Relaxed structures from a DFT study of these cases:
- the reaction Hf(NEtMe)4 → Hf(NEtMe)3* + NEtMe* (Hf(NEtMe)4 = tetrakis(ethylmethylamido)hafnium) on amorphous HfO2 with 6.7 OH per nm²
- the reaction Hf(NEtMe)4 → HfC12H32N4(H)* (in which the surface's O-H bond parts, with what it took from the surface in brackets; Hf(NEtMe)4 = tetrakis(ethylmethylamido)hafnium) on amorphous HfO2 with 6.7 OH per nm²
- tetrakis(ethylmethylamido)hafnium adsorbed on amorphous HfO2 with 6.7 OH per nm²
- the reaction O-H* + Hf(NEtMe)4 → O-Hf(NEtMe)3* + HNEtMe (Hf(NEtMe)4 = tetrakis(ethylmethylamido)hafnium) on amorphous HfO2 with 6.7 OH per nm²

They can include metastable forms and reference structures, such as a clean host or a free molecule. Learned potentials proposed many of the starting structures, and made any amorphous part.

A slab (C9H37Hf29N3O63), relaxed in r2SCAN+rVV10 with the first 49 atoms held:
141
Lattice="11.0452 0 0 -0.3012 10.8186 0 0 0 35" pbc="T T F"
H 3.936 6.808 6
O 4.147 7.473 6.655
H 0.503 1.544 7.021
H 2.618 3.776 7.005
O 1.034 0.885 7.479
O 1.971 3.436 7.627
H 6.892 8.544 7.691
O 1.544 9.102 7.869
O 9.528 8.735 8.066
Hf 3.057 7.979 8.209
H 4.377 10.627 8.22
O 2.018 6.307 8.3
O 4.565 9.685 8.311
O 6.901 8.257 8.61
Hf -0.088 9.996 8.559
O 10.165 4.413 8.75
Hf 2.333 1.742 8.914
O 4.261 1.958 8.916
Hf 1.026 4.792 8.981
H 6.879 6.044 8.958
O 9.872 0.572 9.287
O 6.962 5.309 9.578
O 7.571 2.533 9.751
Hf 8.725 8.243 9.782
O 1.72 0.124 9.932
Hf 5.617 9.168 10.042
O 1.548 3.061 10.13
Hf 8.717 4.309 10.109
O 3.958 7.954 10.117
Hf 5.618 2.347 10.356
O 9.403 6.454 10.389
O 10.53 9.066 10.431
O 5.564 0.263 10.567
Hf 8.797 1.012 10.78
O 7.66 9.826 10.836
O 0.983 5.385 10.872
O 5.046 4.194 10.951
O 6.887 7.56 10.973
O 9.74 2.813 11.216
Hf 6.206 5.764 11.69
O 1.466 8.172 11.661
Hf 0.733 10.249 11.7
Hf -0.152 6.857 11.828
Hf 0.517 3.438 11.92
O 7.726 4.499 11.956
O 4.279 2.079 12.061
O 6.846 1.814 12.203
Hf 3.387 7.977 12.179
O 5.192 9.052 12.168
O 9.981 0.173 12.249
O 4.172 6.129 12.342
O 1 1.502 12.358
Hf 5.155 0.3 12.631
O 10.291 5.044 12.611
O 2.785 10.194 12.554
Hf 7.377 8.702 12.749
Hf 4.029 3.954 12.817
O 9.42 8.101 12.799
O 2.059 4.028 13.177
O 6.742 6.905 13.477
O 6.694 10.47 13.488
Hf 7.474 3.156 13.584
O 5.801 4.32 13.587
O 0.442 9.914 13.728
O 0.413 6.844 13.937
Hf 10.777 1.07 13.986
O 8.85 1.731 14.229
O -0.062 3.16 14.251
O 3.023 8.132 14.253
O 4.476 0.076 14.537
Hf 10.22 5.13 14.598
Hf 10.132 8.622 14.744
O 3.882 2.796 14.81
O 8.291 4.703 14.802
O 7.947 8.786 14.835
Hf 2.251 10.106 14.758
H 5.762 4.899 14.974
Hf 7.892 0.163 15.146
O 1.559 1.22 15.073
O 6.553 1.92 15.056
Hf 1.899 3.28 15.137
O 3.238 5.324 15.16
Hf 1.905 6.85 15.343
Hf 7.421 6.703 15.393
O 9.616 10.542 15.396
O 9.469 6.848 15.592
O 5.863 5.337 15.885
O 1.014 8.671 15.853
Hf 4.858 1.452 15.96
O 0.7 5.044 15.956
H 9.337 2.624 16.581
O 3.386 -0.001 16.698
O 6.491 0.023 16.696
Hf 4.153 4.852 16.949
O 6.721 7.664 16.979
H 6.052 9.945 17.044
O 2.541 3.542 17.061
H 7.618 4.048 17.349
H 2.738 0.153 17.393
O 2.508 6.361 17.38
H 0.155 0.959 17.456
O 5.102 2.972 17.457
H -0.117 7.644 17.512
H 6.186 7.164 17.622
C 9.384 2.852 17.661
H 9.059 5.006 17.666
H 5.975 3.088 17.851
C 8.536 4.084 17.94
N 10.776 2.953 18.089
H 2.652 6.99 18.094
H 8.916 1.991 18.167
Hf 1.021 4.572 18.153
C 0.269 1.619 18.33
O 5.034 5.879 18.422
H 1.333 1.669 18.571
C 10.659 7.499 18.555
H 9.57 7.668 18.62
N -0.079 6.135 18.924
H 8.287 4.165 18.999
H 0.054 9.565 19.004
H 10.806 1.135 19.177
H 3.131 2.51 19.214
H 4.71 5.976 19.32
H 1.42 8.481 19.271
C 0.333 8.573 19.37
N 2.37 4.374 19.743
C 3.086 3.154 20.095
C 10.366 5.767 20.199
H 9.277 5.927 20.186
H 4.136 3.395 20.34
H 10.536 4.707 20.42
H 2.13 6.344 20.436
H 0.088 8.526 20.433
C 2.561 5.394 20.755
H 1.427 2.138 21.043
H 3.634 5.552 20.969
H 10.777 6.337 21.043
C 2.469 2.384 21.261
H 3.014 1.454 21.439
H 2.101 5.143 21.721
H 2.493 2.961 22.187

A slab (C9H37Hf29N3O63), relaxed in r2SCAN+rVV10 with the first 49 atoms held:
141
Lattice="11.0452 0 0 -0.3012 10.8186 0 0 0 35" pbc="T T F"
H 3.936 6.808 6
O 4.146 7.474 6.655
H 0.503 1.544 7.021
H 2.618 3.776 7.005
O 1.034 0.885 7.479
O 1.971 3.436 7.627
H 6.892 8.544 7.691
O 1.544 9.102 7.87
O 9.528 8.735 8.066
Hf 3.057 7.979 8.209
H 4.377 10.627 8.22
O 2.018 6.307 8.3
O 4.565 9.685 8.312
O 6.901 8.256 8.61
Hf -0.088 9.996 8.558
O 10.165 4.413 8.75
Hf 2.333 1.742 8.914
O 4.261 1.958 8.916
Hf 1.026 4.792 8.981
H 6.879 6.044 8.958
O 9.872 0.572 9.287
O 6.962 5.309 9.578
O 7.57 2.533 9.751
Hf 8.725 8.243 9.782
O 1.72 0.124 9.932
Hf 5.617 9.168 10.042
O 1.548 3.061 10.13
Hf 8.717 4.309 10.109
O 3.958 7.954 10.117
Hf 5.618 2.347 10.356
O 9.403 6.454 10.39
O 10.53 9.066 10.431
O 5.564 0.263 10.567
Hf 8.797 1.012 10.78
O 7.66 9.826 10.836
O 0.983 5.385 10.872
O 5.046 4.194 10.951
O 6.887 7.56 10.973
O 9.74 2.813 11.216
Hf 6.206 5.764 11.69
O 1.466 8.172 11.661
Hf 0.732 10.249 11.7
Hf -0.152 6.857 11.828
Hf 0.517 3.438 11.92
O 7.726 4.499 11.956
O 4.279 2.08 12.061
O 6.846 1.814 12.203
Hf 3.387 7.977 12.179
O 5.192 9.052 12.168
O 9.974 0.179 12.256
O 1.001 1.505 12.364
O 4.174 6.134 12.351
Hf 5.154 0.301 12.633
O 10.281 5.042 12.615
O 2.777 10.192 12.554
Hf 7.38 8.71 12.747
Hf 4.034 3.947 12.813
O 9.425 8.098 12.792
O 2.061 4.076 13.171
O 6.744 6.91 13.476
O 6.69 10.477 13.489
Hf 7.456 3.16 13.59
O 5.795 4.332 13.6
O 0.434 9.91 13.727
O 0.41 6.827 13.943
Hf 10.766 1.07 13.993
O -0.049 3.161 14.248
O 8.844 1.743 14.256
O 3.028 8.131 14.254
O 4.462 0.068 14.534
Hf 10.205 5.118 14.603
O 3.862 2.748 14.72
Hf 10.126 8.62 14.743
O 8.287 4.678 14.842
O 7.959 8.8 14.813
Hf 2.24 10.108 14.76
O 1.554 1.206 15.076
O 6.53 1.921 15.052
Hf 1.927 3.266 15.111
H 5.712 4.911 15.086
Hf 7.883 0.163 15.154
O 3.229 5.297 15.27
Hf 1.919 6.854 15.322
Hf 7.393 6.713 15.392
O 9.616 10.543 15.409
O 9.449 6.843 15.584
Hf 4.83 1.46 15.944
O 1.001 8.656 15.859
O 0.665 5.018 16.003
O 5.846 5.368 15.966
O 3.076 10.813 16.701
O 6.142 10.816 16.659
H 8.64 2.7 16.889
O 6.706 7.775 16.911
O 2.536 3.464 17.036
H 6.007 9.9 16.964
Hf 4.109 4.909 17.121
H 2.719 0.145 17.386
O 5.167 3.051 17.384
H 6.112 3.252 17.41
O 2.441 6.46 17.37
H 6.148 7.275 17.549
H 0.079 0.926 17.63
H 10.733 7.389 17.571
H 8.981 1.152 17.708
C 8.66 2.188 17.857
Hf 1.052 4.593 18.073
H 2.489 7.131 18.057
H 1.562 1.581 18.323
H 7.647 2.142 18.263
O 5.138 6.134 18.346
C 0.479 1.547 18.442
N -0.053 2.904 18.446
C 10.55 7.314 18.643
C 9.586 2.911 18.834
H 9.459 7.419 18.77
H 9.253 3.947 18.93
H -0.159 9.428 18.885
H 3.291 2.548 19.105
N -0.074 5.996 19.088
H 1.28 8.459 19.185
N 2.875 4.579 19.323
H 4.913 6.299 19.262
C 0.194 8.493 19.326
H 0.256 1.041 19.393
H 9.479 2.442 19.827
C 3.301 3.292 19.901
H 2.845 6.609 19.936
H 4.351 3.375 20.227
C 2.995 5.61 20.349
C 10.551 5.713 20.449
H -0.002 8.529 20.399
H 9.459 5.796 20.558
H 10.833 4.694 20.736
H 1.402 2.745 20.792
H 3.989 5.583 20.829
C 2.458 2.792 21.072
H 2.263 5.502 21.157
H -0.041 6.391 21.185
H 2.777 1.787 21.359
H 2.551 3.428 21.953

A slab (C12H46Hf29N4O63), relaxed in r2SCAN+rVV10 with the first 49 atoms held:
154
Lattice="11.0452 0 0 -0.3012 10.8186 0 0 0 35" pbc="T T F"
H 3.936 6.808 6
O 4.146 7.474 6.655
H 0.503 1.544 7.021
H 2.618 3.776 7.006
O 1.034 0.885 7.479
O 1.971 3.436 7.627
H 6.892 8.544 7.691
O 1.544 9.102 7.87
O 9.528 8.735 8.066
Hf 3.057 7.979 8.209
H 4.377 10.627 8.22
O 2.018 6.307 8.3
O 4.565 9.685 8.312
O 6.901 8.256 8.61
Hf -0.088 9.996 8.558
O 10.165 4.413 8.75
Hf 2.333 1.742 8.914
O 4.261 1.958 8.916
Hf 1.026 4.792 8.981
H 6.879 6.044 8.958
O 9.872 0.572 9.287
O 6.962 5.309 9.578
O 7.57 2.533 9.751
Hf 8.725 8.243 9.782
O 1.72 0.124 9.932
Hf 5.617 9.168 10.042
O 1.548 3.061 10.13
Hf 8.717 4.309 10.109
O 3.958 7.954 10.117
Hf 5.618 2.347 10.356
O 9.403 6.454 10.39
O 10.53 9.066 10.431
O 5.564 0.263 10.567
Hf 8.797 1.012 10.78
O 7.66 9.826 10.836
O 0.983 5.385 10.872
O 5.046 4.194 10.951
O 6.887 7.56 10.973
O 9.74 2.813 11.216
Hf 6.206 5.764 11.69
O 1.466 8.172 11.661
Hf 0.732 10.249 11.7
Hf -0.152 6.857 11.828
Hf 0.517 3.438 11.92
O 7.726 4.499 11.956
O 4.279 2.08 12.061
O 6.846 1.814 12.203
Hf 3.387 7.977 12.179
O 5.192 9.052 12.168
O 9.998 0.163 12.213
O 1.015 1.495 12.337
O 4.187 6.127 12.347
O 10.275 5.052 12.587
O 2.794 10.174 12.569
Hf 5.218 0.294 12.651
Hf 4.036 3.957 12.802
O 9.397 8.104 12.811
Hf 7.371 8.754 12.776
O 2.07 4.022 13.15
O 6.753 6.909 13.482
Hf 7.47 3.14 13.593
O 5.788 4.303 13.625
O 6.699 10.471 13.567
O 0.46 9.882 13.709
Hf 10.761 1.065 13.943
O 0.371 6.856 13.929
O 8.843 1.744 14.219
O -0.084 3.161 14.151
O 3.006 8.096 14.266
O 4.479 0.035 14.547
Hf 10.202 5.137 14.57
Hf 10.144 8.582 14.734
Hf 2.238 10.068 14.728
O 3.839 2.8 14.847
O 8.246 4.744 14.782
O 7.928 8.743 14.921
H 5.764 4.933 14.967
O 1.506 1.245 15.058
O 6.531 1.885 15.109
Hf 1.833 3.315 15.081
O 3.247 5.264 15.136
O 9.655 10.492 15.257
Hf 7.98 0.241 15.357
Hf 7.424 6.724 15.352
Hf 1.875 6.784 15.37
O 9.455 6.823 15.651
O 0.735 4.984 15.793
Hf 4.787 1.472 15.929
O 5.859 5.389 15.884
O 0.991 8.616 15.867
H 5.478 9.746 16.148
O 3.283 0.081 16.653
H 7.866 3.085 16.733
O 5.951 10.403 16.686
H 9.624 3.034 16.813
Hf 4.159 4.857 16.924
O 6.486 7.717 17.016
O 2.525 3.419 17.141
H 2.581 0.403 17.229
N 8.648 1.179 17.173
C 8.696 2.615 17.265
O 2.642 6.347 17.296
O 5.1 2.962 17.439
H 10.725 0.974 17.463
H 6.043 6.972 17.466
H 8.666 9.459 17.504
H 10.412 9.502 17.601
H 1.806 3.779 17.673
H 5.999 3.113 17.754
C 9.77 0.639 17.921
H 3.829 8.274 17.87
C 9.505 9.926 18.04
H 2.574 6.79 18.142
H 8.695 2.977 18.309
H 2.485 9.289 18.32
O 4.989 5.665 18.506
H 8.381 7.298 18.458
C 3.362 8.777 18.726
Hf 6.174 9.298 18.686
H 9.769 1.072 18.936
H 6.303 1.282 18.969
H 5.413 6.331 19.08
H 9.448 9.595 19.076
H 3.709 1.453 19.3
H 7.83 5.835 19.286
H 2.277 0.409 19.406
C 7.981 6.92 19.399
H 3.015 7.999 19.432
N 4.315 9.648 19.364
H 7.812 1.809 19.714
C 6.944 1.153 19.846
N 6.745 7.598 19.794
C 3.154 0.773 19.949
N 7.04 10.582 19.982
H 8.763 7.058 20.161
C 3.736 10.443 20.431
H 6.372 1.516 20.71
H 2.784 1.343 20.804
H 9.167 0.196 20.917
H 4.849 0.021 21.042
H 4.277 7.163 21.036
H 8.338 9.335 21.003
H 3.14 9.787 21.085
C 7.985 10.367 21.06
H 6.521 6.059 21.191
C 6.437 7.158 21.155
C 5.072 7.553 21.676
H 4.963 8.634 21.733
H 7.211 7.53 21.849
C 7.417 10.617 22.455
H 7.409 0.836 22.589
H 6.555 9.975 22.642
H 4.93 7.14 22.676
H 8.174 10.4 23.212

A slab (C12H46Hf29N4O63), relaxed in r2SCAN+rVV10 with the first 49 atoms held:
154
Lattice="11.0452 0 0 -0.3012 10.8186 0 0 0 35" pbc="T T F"
H 3.936 6.808 6
O 4.146 7.474 6.655
H 0.503 1.544 7.021
H 2.618 3.776 7.006
O 1.034 0.885 7.479
O 1.971 3.436 7.627
H 6.892 8.544 7.691
O 1.544 9.102 7.87
O 9.528 8.735 8.066
Hf 3.057 7.979 8.209
H 4.377 10.627 8.22
O 2.018 6.307 8.3
O 4.565 9.685 8.312
O 6.901 8.256 8.61
Hf -0.088 9.996 8.558
O 10.165 4.413 8.75
Hf 2.333 1.742 8.914
O 4.261 1.958 8.916
Hf 1.026 4.792 8.981
H 6.879 6.044 8.958
O 9.872 0.572 9.287
O 6.962 5.309 9.578
O 7.57 2.533 9.751
Hf 8.725 8.243 9.782
O 1.72 0.124 9.932
Hf 5.617 9.168 10.042
O 1.548 3.061 10.13
Hf 8.717 4.309 10.109
O 3.958 7.954 10.117
Hf 5.618 2.347 10.356
O 9.403 6.454 10.39
O 10.53 9.066 10.431
O 5.564 0.263 10.567
Hf 8.797 1.012 10.78
O 7.66 9.826 10.836
O 0.983 5.385 10.872
O 5.046 4.194 10.951
O 6.887 7.56 10.973
O 9.74 2.813 11.216
Hf 6.206 5.764 11.69
O 1.466 8.172 11.661
Hf 0.732 10.249 11.7
Hf -0.152 6.857 11.828
Hf 0.517 3.438 11.92
O 7.726 4.499 11.956
O 4.279 2.08 12.061
O 6.846 1.814 12.203
Hf 3.387 7.977 12.179
O 5.192 9.052 12.168
O 9.985 0.176 12.249
O 4.177 6.139 12.35
O 1.012 1.498 12.361
Hf 5.148 0.304 12.647
O 10.285 5.05 12.606
O 2.789 10.188 12.578
Hf 4.04 3.946 12.799
O 9.413 8.109 12.809
Hf 7.381 8.703 12.754
O 2.063 4.091 13.141
O 6.769 6.894 13.46
O 6.692 10.47 13.503
Hf 7.446 3.17 13.591
O 5.795 4.367 13.591
O 0.445 9.909 13.737
O 0.407 6.86 13.937
Hf 10.768 1.065 13.99
O -0.055 3.153 14.184
O 8.834 1.75 14.252
O 3.006 8.098 14.263
O 4.463 0.101 14.563
O 3.858 2.778 14.639
Hf 10.253 5.148 14.594
O 8.29 4.72 14.835
Hf 10.147 8.616 14.754
Hf 2.253 10.095 14.766
O 7.911 8.753 14.872
O 6.495 1.941 15.03
H 5.61 5.087 15.002
O 1.538 1.222 15.087
Hf 1.888 3.335 15.056
Hf 7.851 0.2 15.162
O 3.217 5.194 15.302
Hf 7.464 6.661 15.356
Hf 1.918 6.811 15.393
O 9.58 10.53 15.379
O 9.499 6.845 15.62
O 0.769 4.982 15.846
Hf 4.754 1.572 15.946
O 5.772 5.53 15.891
O 0.987 8.632 15.882
O 3.39 0.007 16.719
O 6.426 0.099 16.714
H 8.515 2.266 16.717
O 2.852 3.122 16.956
Hf 4.156 4.926 17.113
H 5.84 10.06 17.053
O 6.989 7.481 17.181
O 2.889 6.666 17.294
H 2.714 0.157 17.387
O 5.355 3.118 17.39
H 10.02 2.713 17.489
H 6.33 3.307 17.49
H 9.029 4.8 17.533
H 9.467 1.048 17.635
C 9.13 2.088 17.608
H 7.627 8.086 17.566
H 2.385 2.873 17.759
H 2.837 7.277 18.031
H 6.107 6.493 18.073
O 5.468 5.836 18.469
C 8.616 4.803 18.551
H 8.153 5.78 18.7
N 7.658 3.73 18.778
C 8.327 2.439 18.857
H 7.576 1.663 19.012
H 5.359 1.26 19.214
H 9.474 4.732 19.242
H 3.324 2.303 19.25
N 3.646 4.381 19.4
H 1.827 3.266 19.499
H 9.003 2.404 19.733
H 2.004 5.682 19.707
C 2.903 3.176 19.752
Hf 5.908 4.255 19.852
H 3.602 6.416 19.852
H 7.088 7.868 19.922
C 3.022 5.524 20.099
C 5.427 1.181 20.303
H 6.221 0.45 20.511
H 4.483 0.741 20.668
H 2.948 2.948 20.821
N 5.684 2.475 20.901
C 7.091 7.938 21.011
H 5.159 7.043 21.22
N 6.561 5.51 21.3
H 6.75 8.938 21.292
H 8.118 7.827 21.362
C 2.937 5.405 21.622
C 6.169 6.874 21.604
H 8.003 4.048 21.743
H 2.214 4.653 21.939
H 8.612 5.698 21.85
C 7.733 5.069 22.036
H 2.623 6.36 22.048
H 3.908 5.147 22.057
C 5.59 2.41 22.353
H 4.588 2.046 22.647
H 6.521 0.474 22.745
H 7.647 1.834 22.726
H 6.11 7.005 22.696
H 5.677 3.425 22.753
C 6.642 1.524 23.019
H 7.549 5.061 23.121
H 6.563 1.592 24.106

A slab (C12H46Hf29N4O63), relaxed in r2SCAN+rVV10 with the first 49 atoms held:
154
Lattice="11.0452 0 0 -0.3012 10.8186 0 0 0 35" pbc="T T F"
H 3.936 6.808 6
O 4.146 7.474 6.655
H 0.503 1.544 7.021
H 2.618 3.776 7.005
O 1.034 0.885 7.479
O 1.971 3.436 7.627
H 6.892 8.544 7.691
O 1.544 9.102 7.87
O 9.528 8.735 8.066
Hf 3.057 7.979 8.209
H 4.377 10.627 8.22
O 2.018 6.307 8.3
O 4.565 9.685 8.312
O 6.901 8.256 8.61
Hf -0.088 9.996 8.558
O 10.165 4.413 8.75
Hf 2.333 1.742 8.914
O 4.261 1.958 8.916
Hf 1.026 4.792 8.981
H 6.879 6.044 8.958
O 9.872 0.572 9.287
O 6.962 5.309 9.578
O 7.57 2.533 9.751
Hf 8.725 8.243 9.782
O 1.72 0.124 9.932
Hf 5.617 9.168 10.042
O 1.548 3.061 10.13
Hf 8.717 4.309 10.109
O 3.958 7.954 10.117
Hf 5.618 2.347 10.356
O 9.403 6.454 10.39
O 10.53 9.066 10.431
O 5.564 0.263 10.567
Hf 8.797 1.012 10.78
O 7.66 9.826 10.836
O 0.983 5.385 10.872
O 5.046 4.194 10.951
O 6.887 7.56 10.973
O 9.74 2.813 11.216
Hf 6.206 5.764 11.69
O 1.466 8.172 11.661
Hf 0.732 10.249 11.7
Hf -0.152 6.857 11.828
Hf 0.517 3.438 11.92
O 7.726 4.499 11.956
O 4.279 2.08 12.061
O 6.846 1.814 12.203
Hf 3.387 7.977 12.179
O 5.192 9.052 12.168
O 9.994 0.173 12.235
O 1.017 1.5 12.357
O 4.188 6.127 12.353
O 10.282 5.049 12.593
O 2.789 10.177 12.558
Hf 5.181 0.296 12.653
Hf 4.025 3.959 12.811
O 9.401 8.102 12.797
Hf 7.38 8.734 12.756
O 2.052 4.044 13.141
O 6.745 6.907 13.468
O 6.717 10.482 13.53
Hf 7.475 3.147 13.586
O 5.793 4.289 13.62
O 0.462 9.9 13.723
O 0.37 6.879 13.937
Hf 10.794 1.067 13.974
O 8.865 1.742 14.245
O -0.077 3.17 14.203
O 2.999 8.091 14.252
O 4.481 0.009 14.543
Hf 10.204 5.174 14.576
Hf 10.155 8.584 14.737
Hf 2.263 10.061 14.739
O 3.812 2.778 14.77
O 8.259 4.737 14.775
O 7.941 8.775 14.87
H 5.795 4.872 15.003
O 1.535 1.237 15.097
O 6.554 1.863 15.089
Hf 1.838 3.349 15.095
Hf 7.953 0.198 15.229
O 3.22 5.193 15.156
O 9.645 10.507 15.329
Hf 7.378 6.728 15.35
Hf 1.923 6.784 15.401
O 9.423 6.848 15.654
O 0.718 5.046 15.827
Hf 4.787 1.531 15.916
O 5.884 5.327 15.913
O 0.989 8.62 15.877
H 8.777 3.014 16.323
O 3.34 0.044 16.713
H 6.02 9.521 16.733
O 6.357 7.807 16.781
O 6.174 10.516 16.784
Hf 4.207 4.706 16.953
H 10.728 1.53 17.078
H 2.596 0.426 17.194
O 2.355 3.523 17.194
C 8.44 2.728 17.324
H 7.364 2.933 17.341
O 2.827 6.483 17.268
H 5.77 7.262 17.327
O 4.94 2.87 17.385
N 8.656 1.267 17.493
H 1.647 4.119 17.48
H 8.693 9.013 17.608
H 10.01 10.777 17.712
C 10.075 1.015 17.796
H 2.913 6.983 18.08
H 10.232 3.634 18.184
H 8.808 4.662 18.172
H 4.267 10.113 18.166
C 9.149 3.633 18.325
H 10.715 7.908 18.282
O 4.895 5.69 18.573
H 8.203 7.649 18.576
C 8.713 8.621 18.632
Hf 7.221 0.261 18.733
H 10.353 1.362 18.799
H 5.612 5.252 19.041
H 1.94 10.038 18.975
C 10.158 8.415 19.073
N 4.654 10.227 19.109
H 5.495 8.288 19.192
H 3.899 1.193 19.263
H 10.647 9.37 19.274
H 8.936 3.352 19.356
N 7.942 9.525 19.488
H 3.799 8.35 19.681
C 4.751 8.884 19.715
C 3.96 0.253 19.815
H 5.31 2.694 19.786
C 2.272 10.451 19.932
H 10.218 7.803 19.975
H 7.151 4.39 20.055
H 1.857 0.398 20.234
N 7.009 1.604 20.26
C 6.02 2.615 20.611
H 2.23 9.652 20.673
H 4.364 0.48 20.804
H 5.047 8.982 20.761
C 6.571 4.01 20.9
H 7.518 8.025 20.905
C 7.877 9.064 20.862
H 8.815 0.756 20.958
H 5.738 4.69 21.091
C 8.092 1.529 21.235
H 8.656 2.466 21.307
H 8.852 9.1 21.362
H 7.187 9.677 21.445
H 5.458 2.291 21.504
H 7.216 4.034 21.78
H 7.717 1.29 22.243

A slab (C12H46Hf29N4O63), relaxed in r2SCAN+rVV10 with the first 49 atoms held:
154
Lattice="11.0452 0 0 -0.3012 10.8186 0 0 0 35" pbc="T T F"
H 3.936 6.808 6
O 4.147 7.473 6.655
H 0.503 1.544 7.021
H 2.618 3.776 7.005
O 1.034 0.885 7.479
O 1.971 3.436 7.627
H 6.892 8.544 7.691
O 1.544 9.102 7.869
O 9.528 8.735 8.066
Hf 3.057 7.979 8.209
H 4.377 10.627 8.22
O 2.018 6.307 8.3
O 4.565 9.685 8.311
O 6.901 8.257 8.61
Hf -0.088 9.996 8.559
O 10.165 4.413 8.75
Hf 2.333 1.742 8.914
O 4.261 1.958 8.916
Hf 1.026 4.792 8.981
H 6.879 6.044 8.958
O 9.872 0.572 9.287
O 6.962 5.309 9.578
O 7.571 2.533 9.751
Hf 8.725 8.243 9.782
O 1.72 0.124 9.932
Hf 5.617 9.168 10.042
O 1.548 3.061 10.13
Hf 8.717 4.309 10.109
O 3.958 7.954 10.117
Hf 5.618 2.347 10.356
O 9.403 6.454 10.389
O 10.53 9.066 10.431
O 5.564 0.263 10.567
Hf 8.797 1.012 10.78
O 7.66 9.826 10.836
O 0.983 5.385 10.872
O 5.046 4.194 10.951
O 6.887 7.56 10.973
O 9.74 2.813 11.216
Hf 6.206 5.764 11.69
O 1.466 8.172 11.661
Hf 0.733 10.249 11.7
Hf -0.152 6.857 11.828
Hf 0.517 3.438 11.92
O 7.726 4.499 11.956
O 4.279 2.079 12.061
O 6.846 1.814 12.203
Hf 3.387 7.977 12.179
O 5.192 9.052 12.168
O 9.964 0.158 12.26
O 0.985 1.478 12.342
O 4.173 6.113 12.332
O 2.798 10.173 12.548
Hf 5.153 0.301 12.644
O 10.3 5.039 12.596
Hf 7.387 8.698 12.746
Hf 4.03 3.997 12.775
O 9.415 8.091 12.794
O 2.086 3.874 13.151
O 6.747 6.886 13.474
O 6.694 10.459 13.489
Hf 7.479 3.127 13.611
O 5.777 4.265 13.616
O 0.461 9.904 13.733
O 0.406 6.866 13.915
Hf 10.788 1.059 13.987
O 8.864 1.729 14.24
O -0.073 3.153 14.224
O 3.032 8.11 14.244
O 4.419 0.18 14.528
Hf 10.228 5.155 14.58
O 8.285 4.708 14.783
Hf 10.169 8.6 14.752
O 7.956 8.766 14.832
Hf 2.27 10.094 14.755
H 5.809 4.909 14.906
O 3.204 5.176 15.001
Hf 7.918 0.14 15.138
O 1.568 1.224 15.077
O 6.573 1.882 15.102
Hf 1.852 3.308 15.136
O 3.895 2.854 15.248
Hf 7.437 6.706 15.383
Hf 1.945 6.8 15.362
O 9.635 10.524 15.394
O 9.476 6.844 15.616
O 0.756 5.049 15.818
O 5.883 5.333 15.846
O 1.009 8.601 15.87
Hf 4.957 1.341 16.139
O 6.222 10.653 16.649
Hf 4.216 4.553 16.716
O 3.115 10.677 16.714
H 8.558 2.797 16.933
O 6.626 7.725 16.926
H 6.14 9.715 16.918
O 3.037 6.425 17.152
O 2.307 3.606 17.251
H 8.208 5.166 17.354
H 2.486 10.732 17.439
H 1.633 4.261 17.485
H 6.105 7.195 17.54
O 4.983 2.746 17.613
H 3.086 6.979 17.933
C 8.448 2.578 18.011
H 7.921 1.626 18.114
H 10.398 4.478 18.229
H 9.459 2.432 18.419
C 8.277 4.933 18.44
O 4.98 5.125 18.582
N 7.71 3.629 18.689
H 10.054 6.141 18.694
C 9.744 5.104 18.84
H 5.268 0.01 18.91
H 7.679 5.691 18.952
H 2.975 3.15 19.077
H 4.615 5.758 19.202
H 3.492 0.916 19.335
Hf 5.842 3.277 19.52
H 6.543 10.277 19.461
C 5.942 0.011 19.768
H 2.272 5.418 19.767
H 9.89 4.831 19.889
N 3.333 2.898 20.001
H 1.963 1.272 20.171
N 6.264 1.356 20.178
C 3.043 1.467 20.158
H 6.269 6.336 20.38
H 8.288 0.952 20.604
H 5.153 10.238 20.56
C 2.595 5.156 20.78
H 1.501 3.319 20.955
C 2.547 3.657 20.992
H 3.603 5.534 20.955
H 3.483 1.099 21.085
C 7.395 1.366 21.106
N 5.906 4.471 21.24
H 7.645 2.407 21.348
C 6.253 5.87 21.373
H 8.396 5.619 21.477
H 1.918 5.653 21.476
H 2.925 3.405 21.986
C 7.608 6.13 22.032
H 5.476 6.405 21.955
H 7.831 7.2 22.048
H 6.758 10.343 22.222
C 7.167 0.594 22.405
H 5.216 2.863 22.397
C 5.602 3.878 22.526
H 6.266 0.942 22.916
H 8.015 0.73 23.08
H 4.835 4.46 23.068
H 7.627 5.771 23.062
H 6.474 3.802 23.194
